Computed values

r2SCAN meta-GGA run on NaHg2IO6 [R-3] finished: hole effective mass mh* in the (001) plane = 2.1 m_0, c-axis hole effective mass = 3.8 m_0
r2SCAN+rVV10 run on Cs5AuBr4 [I4/mmm] finished: me* in the ab plane = 0.34 m_0
r2SCAN meta-GGA run on Lu2GeO5 [Pnma] finished: average Bader volume of Lu = 11.8 Å3, average Bader volume of Ge = 7.2 Å3, average Bader volume of O = 13.8 Å3
r2SCAN meta-GGA run on YAg5 [C2/m] finished: volume per atom = 19.3 Å3/atom
r2SCAN meta-GGA run on WCoP2 [P63/mmc] finished: mean atoms-in-molecules (AIM) charge on W = 0.99 e, mean atoms-in-molecules (AIM) charge on Co = 0.21 e, mean atoms-in-molecules (AIM) charge on P = -0.60 e
r2SCAN meta-GGA run on Co3Al9Si [P63/mmc] finished: n(Co 3d) per atom summed over filled states = 8.1, occupied Co 3d band centre relative to EF = -2.30 eV, n(Al 3p) per atom summed over filled states = 2.2, occupied Al 3p band centre relative to EF = -4.78 eV, n(Si 3p) per atom summed over filled states = 2.9, occupied Si 3p band centre relative to EF = -5.23 eV
r2SCAN+rVV10 run on Rb4HBr2Cl [P2/m] finished: Rb–H nearest-neighbor distance = 3.15 Å, Rb–Cl nearest-neighbor distance = 3.25 Å, Rb–Br nearest-neighbor distance = 3.35 Å
r2SCAN meta-GGA run on NbV2W3 [C2/m] finished: spectral reflectance R(λ) at 450 nm = 56 %, spectral reflectance R(λ) at 550 nm = 56 %, spectral reflectance R(λ) at 633 nm = 58 %, spectral reflectance R(λ) at 650 nm = 59 %